Simulation summary

We ran DFT-r2SCAN on rhombohedral Al₂Zn₁₅La₂ (R-3m, No. 166) and found that its net magnetic moment μ is 0.00 μ_B/atom.
We ran DFT-r2SCAN on orthorhombic InOF (Fddd, No. 70) and found that its net magnetic moment μ is 0.00 μ_B/atom.
We ran r2SCAN+rVV10 on orthorhombic SnO (Cmce, No. 64) and found that its net magnetic moment μ is 0.00 μ_B/atom.
We ran DFT-r2SCAN on monoclinic IrGdSr₂O₆ (C2/m, No. 12) and found that its net magnetic moment μ is 0.50 μ_B/atom.
We ran DFT-r2SCAN on orthorhombic Pd₃NaSi₂ (Imm2, No. 44) and found that its net magnetic moment μ is 0.00 μ_B/atom.
We ran r2SCAN+rVV10 on In2BiAs (P-4m2) and found that its net magnetic moment μ is 0.00 μ_B/atom.
When antifluorite Li₂Te (Fm-3m, No. 225) is calculated with r2SCAN+rVV10, the net magnetic moment μ is 0.00 μ_B/atom.
We ran DFT-r2SCAN on AlB2-type Ga₂Ca (P6/mmm, No. 191) and found that its net magnetic moment μ is 0.00 μ_B/atom.